Simulation summary

| compound | symmetry | system | functional | theoretical band gap [eV] |
|---|---|---|---|---|
| rhombohedral ordered Rb₀.₅Li₀.₅TaO₃ | R3, #146 | lattice parameters set to KLiTa₂O₆ values | mBJ | 3.89 |
| trigonal ordered In₀.₂₅Ga₀.₇₅Se₀.₇₅S₀.₂₅ | P3m1, #156 | +4.5% [11̄00] uniaxial strain | PBE0+D3(BJ)-ATM | 1.61 |